DFT results

compound  case  method  remark  result
O/Mo(110) (2×1), 0.5 ML in threefold hollow sites  band of the bend of OH bonded to three Mo (mixed with the Mo-O stretch of OH bonded to three Mo; the lower in wavenumber of 2 such; one mode per cell) at the reacting site after the step H2O → OH* + H* (H2O dissociates at a bond to H), cell covering 1.1 square nanometres  r2SCAN+rVV10  not checked against measurements; the product may have lower forms  infrared band strength per cell for out-of-plane polarisation 4.9 km/mol
hydrogen-occupied oxygen vacancy (one H) in a-In-W-Zn-O, metal atomic ratio In:W:Zn = 3:1:2  charge -1, with H bonded to W at 1.86 Å, Zn at 1.96 Å, In at 2.10 Å, and 2.24 Å from the nearest O  DFT (r2SCAN)  a learned potential made the glass; this method's wavenumbers just missed their lab check  highest harmonic wavenumber of H 1371 1/cm; q_Bader(H) -0.47 e
m-O2Zr  La_Zr–Al_Zr, charge -1, spin 1/2, about C1 symmetry, nucleus: O with 3 Zr at 2.05 to 2.14 Å, 4.8 Å from the atom with the most spin  DD-PBE0 on HSE06 geometries  this charge is never the stable one  a_iso(¹⁷O) -4.15 MHz; ¹⁷O anisotropic hfi parameter (A∥ − a)/2 -3.07 MHz; ¹⁷O quadrupolar coupling constant CQ -0.53 MHz; net spin within the atom's Voronoi cell 0.017 electrons
Zn at the Σ3 (112)[1-10] symmetric tilt grain boundary (coherent twin) in bcc W  substituted for W, areal solute concentration 1.36 atoms/nm²  PBEsol+SOC + Landauer transport  the same calculation in r2SCAN missed its lab check on pure metals' clean boundaries; the functionals differ widely on the added resistance; may not be converged  solute contribution to the specific grain boundary resistance 0.080 fΩ m²; resistance-area product 1.27 fΩ m²; mean electron reflectance 49.8 %; Landauer conductance per unit cross-sectional area 0.3926 ×10¹⁵ S/m²